Calculations on Rh3Cu (P-6m2) with HSE12 yield a N(E) within ~0.2 eV of E_F of 0.701 states/eV per atom and an average Fermi velocity of 5.544 10⁵ m/s.
With r²SCAN, we obtain for a neutral Bi vacancy (site 2 of 2) in ordered Cs1.5Rb0.5AgBi (Pm) (32-atom supercell) an average outward displacement of the defect's nearest neighbors of -0.113 Å and a maximum host-atom displacement Δr_max of 0.763 Å.
With MACE-MPA-0 (machine-learned potential), we obtain for a NbNiGe(010) slab (Pnma) (slab thickness = 3.7 Å) a surface energy of 1.99 J m⁻².
With SevenNet-0 (machine-learned potential), we obtain for Bi substituting for Te (site 4 of 4) in Zn2SeTe (P3m1) (1 in 12) a substitutional energy of 1.24 eV.
With PET-OMat-S (machine-learned potential), we obtain for a neutral Se vacancy (site 1 of 4) in MoVS2Se2 (Pm) (24-atom cell, from the pure elements) (remark: doubtful: it includes the strain energy of another functional's geometry) a defect formation energy of 1.73 eV.
Calculations on a Ba3MgGe2(010) slab (Ibam) (slab thickness = 7.7 Å) with HSE06 yield a computed E_g of 0.24 eV.
Calculations on CaMg2P2O8 (P-3) with HSE06 yield a computed minimum direct band gap of 6.804 eV.
Calculations on the (110) surface of Y3RhNi (P21/m) (13.7 Å film) with HSE06 yield a work function Φ of 2.81 eV.
Calculations on a Pt5NiCu6(001) slab (Immm) (slab thickness = 17.1 Å) with HSE06 (remark: doubtful: it includes the strain energy of another functional's geometry) yield a surface energy of 1.75 J m⁻².
Calculations on Ba2TiRuO6 (I4/mmm) with PBEsol+DMFT yield a highest long-lived on-site d-electron moment in the paramagnetic (PM) phase of 1.570 μ_B and a maximum instantaneous local moment of a d shell of 2.000 μ_B.
Calculations on a Sr dopant on a K site in KCdN3O6 (R3) (sublattice concentration 1/4) with vdW-DF2 yield a net spin magnetisation per cell of 0.998 μ_B and a largest local spin magnetic moment μ_spin of 0.085 μ_B.
With optPBE-vdW, we obtain for a neutral P antisite on the Bi site in La2Sc2Bi2P (I4/mmm) (35-atom supercell) a N(E) within ~0.4 eV of E_F of 0.946 states/eV per atom.
With v2-sregTM, we obtain for a (100) slab of TiSi (titanium monosilicide) (Cmmm) (slab thickness = 9.0 Å) a N(E) within ~0.2 eV of E_F of 0.780 states/eV per atom.
Calculations on an I dopant on a Se site in W3Se2Te4 (P-6m2) (sublattice concentration 1/8) with LDA yield a computed electronic gap between occupied and empty levels of 0.000 eV.
Calculations on In6Al4P7NAs2 (Pm) with PET-OMAD-S (machine-learned potential) (remark: doubtful: the cell and its end members may not have kept one structure) yield an enthalpy of mixing ΔH_mix from the R3m end members In3Al2N4As and In3Al2P4As of 58.89 meV per atom.
Calculations on a Ca dopant on a Sr site in SrCuCrAs2 (I-4m2) (sublattice concentration 1/5) with r2SCAN+rVV10 (remark: doubtful: it includes the strain energy of another functional's geometry) yield a substitutional energy of 0.41 eV.